Calculated properties

[LC-ωPBE-D3(BJ)/SMD//B3LYP-D4 with no outer waters] aqueous equilibrium [Cu(H2O)4]⁺ + C10H12N2O8⁴⁻ ⇌ [Cu(C10H12N2O8)(H2O)]³⁻ + 3 H2O, ligand, in any protonation state: ethylenediaminetetraacetate (remark: the same calculation in ωB97M-V/SMD missed its lab check; the method's mean absolute error on like measurements is 8.8 log units): log10 of the binding constant at 25 °C = 24.7
[RPBE//r²SCAN+rVV10] fluorinated wurtzite ZnO(10-10), with 11.9 F per nm², reaction Zn* + 2 F* + 2 Si(CH3)3(OCH3)(g) → Zn vacancy + Zn(OCH3)2(g) + 2 SiF(CH3)3(g) at a top Zn atom (originally bonded to 4 F and 1 O), 1.34 nm² cell (remark: r2SCAN+rVV10 missed its lab check on which materials etch; the surface is metastable, as it has a lower form): overall reaction energy per atom removed = 1.01 eV